First-principles data

[PBEsol] a-SiO2 surface at a coverage of 4.1 OH/nm², band of the umbrella of CH3 bonded to C (mixed with the wag of CH2 bonded to C and N; one mode per cell) at the reacting site after the step O-H* + (O)2Hf(NEtMe)2* → (O)3Hf(NEtMe)* + HNEtMe (earlier: Hf(NEtMe)4 binds at O-H and loses NEtMe as HNEtMe, then the grafted group loses NEtMe as HNEtMe to another O-H), cell covering 1.5 square nanometres (remark: such values missed their lab check in r2SCAN+rVV10; one small patch, and a learned potential made the glass; the product may have lower forms): harmonic wavenumber = 1331 cm-1